DFT results

YC2 (C2/m), neutral C vacancy (next to 1 C), 24-atom cell, Y-rich / TM (remark: doubtful: it includes the strain energy of another functional's geometry) / formation energy E_f 0.40 eV
Sn3Ga3Nb10 (P1), V_Ga (q = 0) (next to 2 Ga and 8 Nb), 32-atom supercell, elemental reference states / optB88-vdW (remark: doubtful: it includes the strain energy of another functional's geometry) / formation energy E_f 2.74 eV
Ag7Al (Fm-3m), neutral Al interstitial, 32-atom cell, Al-rich / r2SCAN+rVV10 / formation energy E_f 1.97 eV
ordered In0.125Al0.875P0.625As0.375 (Cm), V_As (q = 0) (site 2 of 3), 32-atom supercell, elemental reference states / PBEsol (remark: doubtful) / formation energy E_f 3.13 eV